Computed values

Calculations on In2AlSb3 (I-4m2) with r2SCAN+rVV10 yield a magnetic moment of 0.0 μB per atom.
With r2SCAN, we obtain for orthorhombic Al9Ir3Ce2 (Cmcm) a magnetic moment of 0.0 μB per atom.
Calculations on orthorhombic CuNi2B (Cmcm) with r2SCAN yield a magnetic moment of 0.0 μB per atom.
Calculations on rhombohedral BiZr5 (R32) with r2SCAN yield a magnetic moment of 0.0 μB per atom.
Calculations on Zn5Te4Se (P3m1) with r2SCAN yield a magnetic moment of 0.0 μB per atom.
With r2SCAN, we obtain for hexagonal Ni6ZrSi6 (P6/mmm) a magnetic moment of 0.0 μB per atom.
With r2SCANh, we obtain for triclinic Zr6RaO13 (P-1) a magnetic moment of 0.0 μB per atom.
With r2SCAN+rVV10, we obtain for hexagonal GaRhTi (P6_3/mmc) a magnetic moment of 0.0 μB per atom.
Calculations on MgIn2SnAs4 (I-42m) with HSEsol yield a magnetic moment of 0.0 μB per atom.
With r2SCAN, we obtain for weberite-type TaLa3O7 a magnetic moment of 0.0 μB per atom.
Calculations on hexagonal Nb6Ba3Si4O26 (P-62m) with r2SCAN yield a magnetic moment of 0.0 μB per atom.
Calculations on orthorhombic Pd3Sm2Si5 (Ibam) with r2SCAN (remark: 4f moments left out) yield a magnetic moment of 0.0 μB per atom.